Within HSE, a substitutional tantalum impurity at the molybdenum site in 2H-MoSe$_{2}$ (using elemental reference phases for the atomic chemical potentials) (remark: a hybrid suits this metal reservoir poorly; not checked against measurements) is found to have an E$_{form}$ (E$_{F}$ at midgap) of -1.08 eV, a defect charge state q (E$_{F}$ at midgap) of -1 e, a defect formation energy at the valence band maximum (q = 0) of -0.55 eV and a defect formation energy at the valence band maximum (q = -1) of -0.37 eV. Y on Ga's site in GaAl7N8 in Cm (an ordered alloy, with the pure elements as reservoirs) was studied in r2SCAN with HSE06 band edges (remark: not checked against measurements), where its E$_{form}$ (E$_{F}$ at midgap) equals -0.36 eV and its defect charge state q (E$_{F}$ at midgap) equals 0.00 e. Within rev-vdW-DF2 with HSE06 band edges, a titanium interstitial defect in trigonal Te (using elemental reference phases for the atomic chemical potentials) (remark: an unsure finite-size correction; a lower state may be missing; not checked against measurements) is found to have an E$_{form}$ (E$_{F}$ at midgap) of -0.28 eV and a defect charge state q (E$_{F}$ at midgap) of 2 e. A molybdenum interstitial defect in InSb (using elemental reference phases for the atomic chemical potentials) was studied in rev-vdW-DF2 with HSE06 band edges (remark: an unsure finite-size correction; a lower state may be missing; not checked against measurements), where its E$_{form}$ (E$_{F}$ at midgap) equals 3.64 eV and its defect charge state q (E$_{F}$ at midgap) equals 2 e. Within r2SCAN with HSE06 band edges, a substitutional erbium impurity at the cadmium site in zinc-blende CdS in No. 216 (using elemental reference phases for the atomic chemical potentials) (remark: the guest's 4f shell is frozen; not checked against measurements) is found to have an E$_{form}$ (E$_{F}$ at midgap) of -3.39 eV and a defect charge state q (E$_{F}$ at midgap) of 1 e. Within r2SCAN with HSE06 band edges, a substitutional rhenium impurity at the aluminum site in AlN (using elemental reference phases for the atomic chemical potentials) (remark: not checked against measurements) is found to have an E$_{form}$ (E$_{F}$ at midgap) of 6.70 eV and a defect charge state q (E$_{F}$ at midgap) of 1 e. Mg on Ga's site in beta-Ga2O3 in C2/m (on the 4i site with 6 O neighbours at a mean 2.00 Å, with the pure elements as reservoirs) was studied in r2SCAN with HSE06 band edges (remark: not checked against measurements), where its E$_{form}$ (E$_{F}$ at midgap) equals -0.54 eV and its defect charge state q (E$_{F}$ at midgap) equals -1 e. Within HSE, Ta on Ga's site in CuAu-ordered GaAlAs2 in P-4m2 (an ordered alloy, with the pure elements as reservoirs) (remark: a hybrid suits this metal reservoir poorly; not checked against measurements) is found to have an E$_{form}$ (E$_{F}$ at midgap) of 2.44 eV, a defect charge state q (E$_{F}$ at midgap) of 0.00 e, a defect formation energy at the valence band maximum (q = +2) of 1.35 eV, a defect formation energy at the valence band maximum (q = +1) of 1.61 eV and a defect formation energy at the valence band maximum (q = 0) of 2.44 eV. Within r2SCAN with HSE06 band edges, a nickel interstitial defect in GaAs (using elemental reference phases for the atomic chemical potentials) (remark: a lower state may be missing; not checked against measurements) is found to have an E$_{form}$ (E$_{F}$ at midgap) of 1.64 eV and a defect charge state q (E$_{F}$ at midgap) of 0.00 e. Within r2SCAN with HSE06 band edges, a boron interstitial defect in YAG (Y$_{3}$Al$_{5}$O$_{12}$) in No. 230 (using elemental reference phases for the atomic chemical potentials) (remark: a lower state may be missing; an unsure finite-size correction; not checked against measurements) is found to have an E$_{form}$ (E$_{F}$ at midgap) of 1.21 eV and a defect charge state q (E$_{F}$ at midgap) of 3 e. Within HSE, Ti on Zr's site in HfZrO4 in P21 (an ordered alloy, with the pure elements as reservoirs) (remark: a hybrid suits this metal reservoir poorly; not checked against measurements) is found to have an E$_{form}$ (E$_{F}$ at midgap) of 1.77 eV, a defect charge state q (E$_{F}$ at midgap) of 0.00 e, a defect formation energy at the valence band maximum (q = +2) of -0.23 eV, a defect formation energy at the valence band maximum (q = 0) of 1.77 eV, a defect formation energy at the valence band maximum (q = -1) of 5.44 eV and a defect formation energy at the valence band maximum (q = -2) of 10.59 eV. Within r2SCAN with HSE06 band edges, a phosphorus interstitial defect in beta-SiC (using elemental reference phases for the atomic chemical potentials) (remark: a lower state may be missing; not checked against measurements) is found to have an E$_{form}$ (E$_{F}$ at midgap) of 8.04 eV and a defect charge state q (E$_{F}$ at midgap) of 2 e. Selenium at a substitutional site in Ge (using elemental reference phases for the atomic chemical potentials) was studied in HSE (remark: an unsure finite-size correction; not checked against measurements), where its E$_{form}$ (E$_{F}$ at midgap) equals 1.46 eV, its defect charge state q (E$_{F}$ at midgap) equals 1 e, its defect formation energy at the valence band maximum (q = +2) equals 0.80 eV, its defect formation energy at the valence band maximum (q = +1) equals 1.08 eV and its defect formation energy at the valence band maximum (q = 0) equals 1.67 eV. Within HSE, a substitutional niobium impurity at the zirconium site in monoclinic ZrO$_{2}$ (using elemental reference phases for the atomic chemical potentials) (remark: a hybrid suits this metal reservoir poorly; not checked against measurements) is found to have an E$_{form}$ (E$_{F}$ at midgap) of 2.00 eV, a defect charge state q (E$_{F}$ at midgap) of 1 e, a defect formation energy at the valence band maximum (q = +1) of -0.63 eV, a defect formation energy at the valence band maximum (q = 0) of 3.22 eV and a defect formation energy at the valence band maximum (q = -1) of 7.70 eV. Within rev-vdW-DF2 with HSE06 band edges, a substitutional arsenic impurity at the zinc site in ZnO (using elemental reference phases for the atomic chemical potentials) (remark: an unsure finite-size correction; not checked against measurements) is found to have an E$_{form}$ (E$_{F}$ at midgap) of 1.14 eV and a defect charge state q (E$_{F}$ at midgap) of 3 e. Within HSE, a substitutional phosphorus impurity at the boron site in BN in No. 216 (using elemental reference phases for the atomic chemical potentials) (remark: not checked against measurements) is found to have an E$_{form}$ (E$_{F}$ at midgap) of 6.20 eV, a defect charge state q (E$_{F}$ at midgap) of 2 e, a defect formation energy at the valence band maximum (q = +2) of 0.41 eV, a defect formation energy at the valence band maximum (q = +1) of 4.70 eV and a defect formation energy at the valence band maximum (q = 0) of 9.06 eV. A substitutional barium impurity at the germanium site in alpha-GeTe (using elemental reference phases for the atomic chemical potentials) was studied in HSE (remark: not checked against measurements), where its E$_{form}$ (E$_{F}$ at midgap) equals -2.65 eV, its defect charge state q (E$_{F}$ at midgap) equals 0.00 e and its defect formation energy at the valence band maximum (q = 0) equals -2.65 eV. A nickel interstitial defect in Pb$_{2}$ZrTiO$_{6}$ in No. 160 (using elemental reference phases for the atomic chemical potentials) was studied in rev-vdW-DF2 with HSE06 band edges (remark: a lower state may be missing; not checked against measurements), where its E$_{form}$ (E$_{F}$ at midgap) equals 1.26 eV and its defect charge state q (E$_{F}$ at midgap) equals 2 e. A chlorine interstitial defect in cubic BAs (using elemental reference phases for the atomic chemical potentials) was studied in HSE (remark: a lower state may be missing; not converged with the cell's size; not checked against measurements), where its E$_{form}$ (E$_{F}$ at midgap) equals 6.48 eV, its defect charge state q (E$_{F}$ at midgap) equals 1 e, its defect formation energy at the valence band maximum (q = +1) equals 5.56 eV, its defect formation energy at the valence band maximum (q = 0) equals 6.58 eV and its defect formation energy at the valence band maximum (q = -1) equals 7.88 eV. A substitutional fluorine impurity at the nitrogen site in sinoite (Si$_{2}$ON$_{2}$) (using elemental reference phases for the atomic chemical potentials) was studied in rev-vdW-DF2 with HSE06 band edges (remark: not checked against measurements), where its E$_{form}$ (E$_{F}$ at midgap) equals 1.36 eV and its defect charge state q (E$_{F}$ at midgap) equals 0.00 e. A substitutional tungsten impurity at the copper site in cuprite (Cu$_{2}$O) (using elemental reference phases for the atomic chemical potentials) was studied in rev-vdW-DF2 with HSE06 band edges (remark: not checked against measurements), where its E$_{form}$ (E$_{F}$ at midgap) equals 1.88 eV and its defect charge state q (E$_{F}$ at midgap) equals 1 e. Within r2SCAN with HSE06 band edges, a chlorine interstitial defect in FeSi-type RuSi in No. 198 (using elemental reference phases for the atomic chemical potentials) (remark: an unsure finite-size correction; a lower state may be missing; not checked against measurements) is found to have an E$_{form}$ (E$_{F}$ at midgap) of 7.23 eV and a defect charge state q (E$_{F}$ at midgap) of 1 e. Within rev-vdW-DF2 with HSE06 band edges, an aluminum interstitial defect in GeSi$_{3}$ in No. 115 (chemically ordered alloy, elemental reservoirs (Δμ$_{i}$ = 0 for all species)) (remark: a lower state may be missing; not checked against measurements) is found to have an E$_{form}$ (E$_{F}$ at midgap) of 2.48 eV and a defect charge state q (E$_{F}$ at midgap) of 1 e. Within rev-vdW-DF2 with HSE06 band edges, a substitutional copper impurity at the gallium site in GaN (using elemental reference phases for the atomic chemical potentials) (remark: not checked against measurements) is found to have an E$_{form}$ (E$_{F}$ at midgap) of 4.06 eV and a defect charge state q (E$_{F}$ at midgap) of -1 e. Interstitial Mo in wurtzite BeO in P63mc (with the pure elements as reservoirs) was studied in rev-vdW-DF2 with HSE06 band edges (remark: a lower state may be missing; not checked against measurements), where its E$_{form}$ (E$_{F}$ at midgap) equals 13.11 eV and its defect charge state q (E$_{F}$ at midgap) equals 1 e. Interstitial O in Al7BN8 in Cm (an ordered alloy, with the pure elements as reservoirs) was studied in r2SCAN with HSE06 band edges (remark: a lower state may be missing; the guest may have taken a host atom's site; not checked against measurements), where its E$_{form}$ (E$_{F}$ at midgap) equals -1.47 eV and its defect charge state q (E$_{F}$ at midgap) equals 0.00 e. Co on Ba's site in tetragonal BaTiO3 in P4mm (with the pure elements as reservoirs) was studied in r2SCAN with HSE06 band edges (remark: the perfect host is probably unstable at 0 K; not checked against measurements), where its E$_{form}$ (E$_{F}$ at midgap) equals 5.43 eV and its defect charge state q (E$_{F}$ at midgap) equals 1 e. Within HSE, a substitutional yttrium impurity at the titanium site in rutile (TiO$_{2}$) (using elemental reference phases for the atomic chemical potentials) (remark: a hybrid suits this metal reservoir poorly; not checked against measurements) is found to have an E$_{form}$ (E$_{F}$ at midgap) of 0.74 eV, a defect charge state q (E$_{F}$ at midgap) of -1 e, a defect formation energy at the valence band maximum (q = +1) of 1.13 eV and a defect formation energy at the valence band maximum (q = -1) of 2.44 eV. Interstitial Pt in diamond cubic Si in Fd-3m (with the pure elements as reservoirs) was studied in HSE (remark: a lower state may be missing; a hybrid suits this metal reservoir poorly; not checked against measurements), where its E$_{form}$ (E$_{F}$ at midgap) equals 0.94 eV, its defect charge state q (E$_{F}$ at midgap) equals 0.00 e and its defect formation energy at the valence band maximum (q = 0) equals 0.94 eV. Within rev-vdW-DF2 with HSE06 band edges, a substitutional phosphorus impurity at the silicon site in zinc-blende GeSi (using elemental reference phases for the atomic chemical potentials) (remark: not checked against measurements) is found to have an E$_{form}$ (E$_{F}$ at midgap) of 0.28 eV and a defect charge state q (E$_{F}$ at midgap) of 1 e. Within r2SCAN with HSE06 band edges, a substitutional sulfur impurity at the nitrogen site in YAl$_{3}$N$_{4}$ in No. 8 (chemically ordered alloy, 2a site, 4 Al neighbors, mean bond length 2.02 Å, elemental reservoirs) (remark: not converged with the cell's size; not checked against measurements) is found to have an E$_{form}$ (E$_{F}$ at midgap) of -1.18 eV and a defect charge state q (E$_{F}$ at midgap) of 1 e. A substitutional magnesium impurity at the niobium site in trigonal LiNbO$_{3}$ (using elemental reference phases for the atomic chemical potentials) was studied in rev-vdW-DF2 with HSE06 band edges (remark: not checked against measurements), where its E$_{form}$ (E$_{F}$ at midgap) equals 4.38 eV and its defect charge state q (E$_{F}$ at midgap) equals -3 e.